A neutral N interstitial in ScGe3 [Cmcm] (32-atom cell, Sc-rich) was studied in LDA (remark: doubtful: it includes the strain energy of another functional's geometry), where its energy of formation equals -0.29 eV. Within r²SCAN, a neutral tellurium vacancy (V_Te) (site 2 of 8) in SnGeSb4Te8 [Pm] (28-atom cell, μi = μi(pure element)) (remark: doubtful: it includes the strain energy of another functional's geometry) is found to have an energy of formation of 1.39 eV. A neutral selenium antisite on the phosphorus site (Se_P) in a sheet of ZnPSeS2 (30-atom cell, μi = μi(pure element)) was studied in r²SCAN (remark: doubtful: the cell, or its vacuum, may be too small for this result), where its energy of formation equals 2.26 eV. A neutral beryllium interstitial (Be_i) in BeHg6Te7 [R3] (28-atom cell, μi = μi(pure element)) was studied in r²SCAN (remark: doubtful: it includes the strain energy of another functional's geometry), where its energy of formation equals 1.29 eV.